Computed values

When an O atom (neighbours Ga at 1.90 Å (which has 3 O), Zn at 1.95 Å (4 O), Zn at 2.02 Å (4 O), Zn at 2.04 Å (4 O); 2.84 Å from the defect) at an O vacancy (charge +1; the missing O was bonded to 1 Ga and 3 Zn; nearest metals Ga at 1.8 Å, Zn at 2.1 Å, Zn at 2.9 Å, Zn at 3.1 Å and Ga at 3.3 Å) in a-InGaZnO4 cooled at a rate of 3 × 10¹² K/s is calculated with r2SCAN meta-GGA (remark: not checked against measurements; a learned potential made the glass; it may ionize in a larger cell; this form is never the stable one in HSE06), the isotropic component of the ¹⁷O hyperfine tensor is -66.2 MHz, the principal ¹⁷O HFCC (smallest in magnitude) is -54.4 MHz, the ¹⁷O hyperfine coupling A_yy (intermediate-magnitude principal value) is -54.6 MHz and the largest-magnitude ¹⁷O A-tensor principal component is -89.7 MHz.